wurtzite AlN (P6₃mc), substitutional Hf impurity at the Al site (Hf_{Al}), spin-polarized, total moment 1 μB at charge state 0 and 2 μB at charge state -1 | HISS + one-dimensional multiphonon theory with HSE06 coupling (remark: the spin is unsure; such values missed their lab check badly, and real capture can be far faster) | σ_n(T = 300 K) for direct multiphonon capture of an electron at a defect of charge 0: 7.8e-15 cm²
initially bare α-quartz SiO2(0001), closed by siloxane bridges, after replacing 4.9 O per nm² by S, lateral cell area of 1.44 nm² | r2SCAN+rVV10 (remark: from a provisional projection) | average ICOHP of the S-Si bonds for added S coordinated to 2 Si: -6.94 eV | ⟨ICOBI⟩(S–Si), added S, CN_Si = 2: 0.90
hydroxylated α-Al₂O₃(0001) with 15.3 bridging OH per nm², reaction O-H* + O-Ge(OH)3* → (O)2Ge(OH)2* + H2O (condensation; following O-H* + GeCl4 → O-GeCl3* + HCl and then O-GeCl3* + H2O → O-GeCl2(OH)* + HCl and then O-GeCl2(OH)* + H2O → O-GeCl(OH)2* + HCl and then O-GeCl(OH)2* + H2O → O-Ge(OH)3* + HCl; the grafted Ge is bonded to one O and two OH of the surface), periodic cell with a 1.37 nm² cross section | rev-vdW-DF2//r2SCAN+rVV10 (remark: not checked against measurements) | reverse barrier from the adsorbed products: 0.49 eV
a-InZnO (In:Zn = 1:1), O atom (bonded to 2 In and 2 Zn; 3.50 Å from the defect) at interstitial H (charge -1; as a hydroxyl; nearest metals In at 2.2 Å, Zn at 2.3 Å, Zn at 2.3 Å, Zn at 2.5 Å and Zn at 2.8 Å) | LAK on r2SCAN geometries (remark: such values missed their lab check; a learned potential made the glass; it may ionize in a larger cell; metals trap two of the electrons, and in HSE06 such forms are almost never as stable as charge +1) | electric quadrupole coupling constant C_Q of the O-17 nucleus: -2.99 MHz
InAl₃P₄ (P4̄3m), substitutional Fe impurity at the Al site (Fe_{Al}), ordered alloy | r2SCAN | Bader charge on Fe for defect charge state q = +1: 0.88 e | Bader charge on Fe for defect charge state q = 0: 0.96 e | Bader charge on Fe for defect charge state q = -1: 0.82 e
rutile SnO₂, missing O atom (v_{O}), spin-polarized, total moment 0 μB at charge state +2 and 1 μB at charge state +1 | r2SCAN (remark: such values missed their lab check) | E_rel (q = +2, from the q = +1 geometry): 0.84 eV | Huang–Rhys factor S for relaxation in charge state +2 from the geometry of charge state +1: 28 | effective phonon energy at charge +2, +2/+1 configuration coordinate: 23 meV | effective phonon energy at charge +1, +2/+1 configuration coordinate: 20 meV | emission linewidth at 0 K for hole capture by the +1 charge state: 0.45 eV
the reaction Al(iPr-amd)(CH3)2* → Al(CH3)2* + iPr-amd* on Al/Cu-terminated θ-CuAl2(101), iPr-amd: N,N'-diisopropylacetamidinate | harmonic transition-state theory on r2SCAN+rVV10//rev-vdW-DF2 (remark: the same calculation in rev-vdW-DF2 missed its lab check on barriers) | 200 °C forward rate constant, log10(k/s⁻¹): 11.1 | 300 °C forward rate constant, log10(k/s⁻¹): 11.4 | 400 °C forward rate constant, log10(k/s⁻¹): 11.6 | log10 of the backward rate constant in site⁻¹ s⁻¹ at 300 °C and unit coverages: 7.6 | log10 of the reactive uptake coefficient per gas-surface collision at T = 300 °C: -0.1
a-InGaO (In:Ga = 1:1), Ga atom (bonded to 4 O at 1.81 to 1.90 Å), pristine, quenched model 5 | r2SCAN (remark: such values missed their lab check; a learned potential made the glass; the sign means little, as η is near 1) | nuclear quadrupole coupling constant C_Q of ⁷¹Ga: -13.2 MHz | electric field gradient asymmetry parameter: 0.97
reaction Co(tmeda)Cl2(g) + 2 HCOOH(g) → Co(s) + CH3N(CH3)CHCHN(CH3)CH3(g) + 2 CO2(g) + 2 H2(g) + 2 HCl(g), tmeda: tetramethylethylenediamine | r2SCAN+rVV10//rev-vdW-DF2 (remark: this method missed its lab check, putting depositions too far uphill) | electronic energy change of the reaction, ΔE: 2.83 eV | Δ_rG at 200 °C, p_i = 1 bar for every gas: -0.27 eV | Δ_rG at 300 °C, p_i = 1 bar for every gas: -0.78 eV | Δ_rG at 400 °C, p_i = 1 bar for every gas: -1.29 eV
N₂ on PF₃-precovered Rh(111) (3.0 PF₃/nm²), simulation cell of 1.01 nm² in the surface plane | rev-vdW-DF2 (remark: this method missed its lab check on clean surfaces) | adsorption energy ΔE_ads (exothermic negative): -0.66 eV | change in adsorption energy relative to the clean surface (positive = weaker binding): -0.03 eV
F-Ge(100) surface (2×1, 1 F on each dimer atom), etch step (*Ge)2(*GeF)GeF + Br2(g) → (*Ge)2GeBrF + *GeBrF (Br2 breaking the Ge-Ge dimer bond), periodic slab with a lateral area of 1.28 nm² | HSE06-D3(BJ)//r2SCAN+rVV10 with a ωB97M-V cluster correction (remark: not checked against measurements) | binding energy of the reactant to the surface (negative if bound): -0.26 eV | reaction energy from separated reactants to product: -2.83 eV
amorphous HfO₂ with a surface fluorine density of 6.7 nm⁻², F atom (bonded to Hf of the surface; one of 2 alike) of reacted NF3 (split into NO (with O from the slab, with no bond to the surface) and 3 × F (on Hf)), adsorbed at a surface density of 0.84 × 10¹⁴ per cm² | r2SCAN ΔSCF on r2SCAN+rVV10 geometries (remark: its lab check passed, but had no case like this; one small patch, and a learned potential made the glass; the surface is metastable, as it has a lower form; other products may be lower) | BE(F 1s) relative to E_vac of the surface prior to adsorption (single-line experimental calibration): 689.99 eV
bare (110)-oriented RuO₂ surface, ordered monolayer of the sulfonic acid C8H18O3S (R-SO3H → RSO3* + H*, R = octyl, H* on a surface anion), 5.1 × 10¹⁴ molecules/cm², 2 per cell | rev-vdW-DF2 (remark: this kind of calculation missed its lab check; r2SCAN+rVV10's magnetism here may be an artefact; such changes were mostly too negative; not every molecule is bonded to the surface; protons moved, so the layer isn't quite the equation's product; without spin, though the layer may be magnetic) | work function shift ΔΦ on coating: -0.84 eV
rutile TiO₂, substitutional Os impurity at the Ti site (Os_{Ti}), charge -1, spin 1/2, about C2h symmetry, nucleus: Ti with 6 O at 1.93 to 2.03 Å, 3.58 Å from the atom with the most spin, mean of 4 alike | HSE06 (remark: not checked against measurements) | C_Q(⁴⁷Ti): -20.2 MHz | asymmetry parameter η: 0.63
PtSi (Pnma), MnP-type, b < a < c, uniaxial tension along [001], all other stress components relaxed | r2SCAN (remark: in r2SCAN the structure is unstable, or nearly so, even before it's strained) | separation of the neighboring platinum atoms pulled apart most under tensile loading to 0% strain: 2.931 Å | separation of the neighboring platinum atoms pulled apart most under tensile loading to 1% strain: 2.947 Å | separation of the neighboring platinum atoms pulled apart most under tensile loading to 2.5% strain: 2.972 Å | separation of the neighboring platinum atoms pulled apart most under tensile loading to 5% strain: 3.016 Å | separation of the neighboring platinum atoms pulled apart most under tensile loading to 7.5% strain: 3.062 Å | separation of the neighboring platinum atoms pulled apart most under tensile loading to 10% strain: 3.113 Å
elementary step H₂O* → OH* + H* on CH₂CHCH₂-covered Ir(111) with 2.9 preadsorbed CH₂CHCH₂ per nm², simulation cell of 1.03 nm² in the surface plane | harmonic transition-state theory on rev-vdW-DF2 (remark: this method missed its lab check on clean surfaces' barriers; any barrier to entering the layer is left out) | log₁₀ of the reaction probability per gas-surface collision at 300 °C, without blocking by the layer: -4.6
4H-SiC:O (P63mc, [O] = 1.3×10²¹ cm⁻³, 2.78% of Si sites), q = 0 dopants repeated periodically, hexagonal site bonded to 4 C, r2SCAN lattice constants of the undoped host, Cₛ site symmetry, spin-orbit omitted | LAK on r2SCAN geometries (remark: not checked against measurements; another form is close in energy, and other methods may prefer it) | calculated mean energy of the lowest minority-spin impurity band in the gap above the valence band edge: 1.88 eV | calculated lowest minority-spin in-gap impurity band, lower edge relative to the valence band maximum: 1.42 eV | calculated upper edge of the lowest impurity band for minority spin in the forbidden gap relative to the valence-band top: 2.18 eV | electron filling of the lowest-energy minority-spin impurity band in the bandgap: 0.0 % | O contribution to the lowest impurity band within the band gap, minority-spin channel: 11 % | neighbor-atom character around O of the lowest in-gap impurity band in the minority-spin channel: 47 %
MgO (Fm3̄m), substitutional Os impurity at the Mg site (Os_{Mg}), q = +3, S = 3/2, near-Oh symmetry | PBEsol on HSE06 geometries | total net spin on magnesium atoms: 0.07 electrons | total net spin on oxygen atoms: 1.08 electrons | total net spin on osmium atoms: 1.86 electrons
gas-phase abstraction Ti(N(CH3)2)2Cl2 + CH3 → Ti(CH3NCH2)(N(CH3)2)Cl2 + CH4 | ωB97X-D3(BJ) | activation entropy at 298 K and 1 bar relative to the separated reactants on the doublet surface: -141.1 J/(mol K) | ΔE_ZPE (doublet TS minus separated reactants): -2.1 kJ mol⁻¹
As dangling-bond defect (Ga2In back-bonded) in the near-interface region of the Al₂O₃/In₀.₅Ga₀.₅As(110) stack, 1.1 Å into the In0.5Ga0.5As from interface 2, the lower (110) face of In0.5Ga0.5As against Al2O3, total charge 0, reaction: As-H → bare As + H in a nearby bond | HSE06 (remark: one path at one site in one model; the bonds that change differ from those named; not checked against measurements) | E_TS − E_IS: 0.92 eV
VOCl₃ + HI → VOCl₂I + HCl (gas-phase protonolysis) | transition-state theory with Eckart tunneling on CCSD(T)//ωB97X-D3(BJ) (remark: the same calculation in ωB97M-V missed its lab check on rates; its basis overbinds saddles with such heavy atoms, so the barrier is probably too low) | log10 of the high-pressure-limit rate constant (cm³ molecule⁻¹ s⁻¹) at 100 °C: -22.6 | log10 of the high-pressure-limit rate constant (cm³ molecule⁻¹ s⁻¹) at 200 °C: -20.5 | log10 of the high-pressure-limit rate constant (cm³ molecule⁻¹ s⁻¹) at 300 °C: -19.2 | log10 of the high-pressure-limit rate constant (cm³ molecule⁻¹ s⁻¹) at 400 °C: -18.2
NiCl₂* scission to NiCl* + Cl* on Si-terminated NiSi₂ (111) precovered by 8.7 Cl nm⁻², simulation cell of 1.15 nm² in the surface plane | optB88-vdW//rev-vdW-DF2 (remark: the same calculation in rev-vdW-DF2 missed its lab check on clean surfaces' barriers; the surface itself rearranges; the layer rearranges into a higher form than its reference, and a lower one may exist; the saddle has no imaginary mode on a rigid slab) | reverse activation barrier from the separately adsorbed products: 1.03 eV
β-Si3N4(0001) with 6.0 NH2 and 6.0 NH per nm², band of the scissor of NH2 bonded to Si (mixed with the scissor of NH2 bonded to Hf and Si; one mode per cell) at the reacting site after the step N-H* + N-HfCl3* → (N)2HfCl2* + HCl (earlier: HfCl4 binds at N-H and loses Cl as HCl), 1.5 nm² cell | PBEsol (remark: not checked against measurements; another conformer than in r2SCAN+rVV10; the product may have lower forms) | per-cell infrared absorption intensity for light polarized normal to the surface: 27 km/mol
Ta₅N₆ (P6₃/mcm), Sc at an interstitial site (Scᵢ) | r2SCAN (remark: not checked against measurements; the ideal crystal is unstable in this method) | solution energy of Sc relative to bulk Sc: -1.38 eV